three-coordinated O vacancy next to Ta and Y dopants in the polar phase of HfO2 (Δμ(O) = −2 eV) by VASP (PBEsol, Makov-Payne) -> depth of the first electron 2.07 eV, relaxation energy of the first electron 0.928 eV, correlation energy U 0.565 eV, binding energy 0.0944 eV
threefold oxygen vacancy next to the dopant in Mg-doped ZrO2 at Δμ(O) = −4.5 eV by VASP (PBEsol, Makov-Payne) -> depth of the first electron 0.348 eV, correlation energy U 0.508 eV, binding energy 1.57 eV
isolated Sn impurity in Y2O3 at Δμ(O) = −3 eV by VASP (PBEsol, Makov-Payne) -> depth of the first electron 1.04 eV, relaxation energy of the first electron 1.17 eV, correlation energy U -0.479 eV, binding energy 0.000 eV